Task: estimate the DFT-r2SCAN result for neutral interstitial N in epsilon-Hf₃N₂ (35 atoms/cell).
Answer: maximum displacement of a host atom from its unrelaxed position 0.076 Å

Q: What does DFT-PBEsol give for a neutral O interstitial defect in CuCr₂S₄ in I4₁/amd, tetragonal (28 atoms/cell)?
A: The maximum displacement of a host atom from its unrelaxed position is 0.510 Å.

Q: What does DFT-PBEsol give for a neutral O monovacancy (site 3 of 10) in kyanite (Al₂SiO₅) (32 atoms/cell)?
A: The maximum displacement of a host atom from its unrelaxed position is 0.215 Å.

Task: estimate the DFT-PBE result for a neutral O interstitial defect in Ta₃Sb in Pm-3n, cubic (32 atoms/cell).
Answer: maximum displacement of a host atom from its unrelaxed position 0.211 Å

Task: estimate the DFT-PBE result for neutral interstitial Ge in zincblende SiGe in F-43m, cubic (32 atoms/cell).
Answer: maximum displacement of a host atom from its unrelaxed position 0.095 Å

Task: estimate the DFT-PBEsol result for a neutral Cu interstitial defect in Ge₉Si in R3m, rhombohedral (40 atoms/cell).
Answer: maximum displacement of a host atom from its unrelaxed position 0.056 Å

Task: estimate the PBE+D3(BJ) result for neutral interstitial Te in alpha-Sb₂Te₃ (35-atom supercell at +3% (0001) epitaxial strain).
Answer: maximum displacement of a host atom from its unrelaxed position 1.293 Å

Task: estimate the DFT-PBE result for a neutral H interstitial defect in InN in I4/mmm, tetragonal (32-atom supercell at -0.75% (001) epitaxial strain).
Answer: maximum displacement of a host atom from its unrelaxed position 0.251 Å

Task: estimate the DFT-PBEsol result for neutral interstitial Si in Si₃CGe₂ in P3m1, trigonal (24 atoms/cell).
Answer: maximum displacement of a host atom from its unrelaxed position 1.500 Å

Q: What does DFT-r2SCAN give for neutral interstitial C in CaCH₂O₃Cl in C2/m, monoclinic (32 atoms/cell)?
A: The maximum displacement of a host atom from its unrelaxed position is 0.795 Å.

Q: What does DFT-r2SCAN give for a neutral B monovacancy (site 1 of 2) in Ta₃V₃B₄ in P2/m, monoclinic (30 atoms/cell)?
A: The maximum displacement of a host atom from its unrelaxed position is 0.124 Å.

Q: What does DFT-PBEsol give for a neutral Ge monovacancy (next to 1 C) in Ge₃Si₃C₂ in P3m1, trigonal (32 atoms/cell)?
A: The maximum displacement of a host atom from its unrelaxed position is 0.491 Å.